Computed values

Sc8Se3S4 (space group C2/m) by r2SCAN -> magnetic moment 0.00 μB/atom
BiSb2Te3 (space group #164) by HSE06+D3 -> magnetic moment 0.00 μB/atom